First-principles data

| compound | symmetry | system | method | cell volume per atom [Å³ per atom] |
|---|---|---|---|---|
| In4SnO8 | C2/m | - | MACE-MPA-0 (machine-learned potential) | 15.0 |
| GeSiC2 | P-4m2 | +1.2% equibiaxial strain in (001) | PET-OMAD-S (machine-learned potential) | 11.3 |
| Zn2MgO3 | P-3m1 | - | PBEsol+D3(BJ) | 9.4 |
| Mg2TiAl | P4/mmm | - | HSE | 18.3 |